Q: What does harmonic transition-state theory on optB88-vdW//rev-vdW-DF2 give for the reaction CH3C(C)C(CC)CHCHCC* → CCCHCHCCC* + CH3CC* on Ru(0001) (remark: the same calculation in rev-vdW-DF2 missed its lab check on barriers)?
A: The log10 k_fwd (s⁻¹) at 200 °C is 3.4, the log10 k_fwd (s⁻¹) at 300 °C is 5.2, the log10 k_fwd (s⁻¹) at 400 °C is 6.5 and the log10 k_b (s⁻¹ per site, unit coverages) at 300 °C is 3.9.

Task: estimate the harmonic transition-state theory on RPBE//rev-vdW-DF2 result for the reaction CCHCHC(O)CHC* + O* → CCHC(O)CHCC* + OH* on Mo(110).
Answer: base-10 logarithm of the per-site forward rate constant in s⁻¹ at 200 °C and unit coverages -7.5, base-10 logarithm of the per-site forward rate constant in s⁻¹ at 300 °C and unit coverages -3.8, base-10 logarithm of the per-site forward rate constant in s⁻¹ at 400 °C and unit coverages -1.3 and log10 k_b (s⁻¹ per site, unit coverages) at 300 °C 5.1

Q: What does harmonic transition-state theory on RPBE//rev-vdW-DF2 give for the reaction Rh(CH2CHCH2)3* → Rh(CH2CHCH2)2* + CH2CHCH2* on Rh(111) precovered with 12.7 H per nm² (1.57 nm² cell) (remark: DFT didn't follow the whole path; may be too fast, as any rise to the separated fragments isn't counted; the reactant is unbound in this method, so this means little)?
A: The log10 k_fwd (s⁻¹) at 200 °C is 8.3, the log10 k_fwd (s⁻¹) at 300 °C is 9.1 and the log10 k_fwd (s⁻¹) at 400 °C is 9.6.